First-principles data

DFT-LDA predicts that tetragonal LiAg2NbSe4 in P-42m has an energy of formation of -0.56 eV per atom.
In experiments on unstrained V3Si (Pm-3n), the band gap is 0 eV (a metal, no gap). r2SCAN meta-GGA predicts that cubic V3Si (+1.6% uniaxial strain along [111]) has a calculated band gap of 0.00 eV.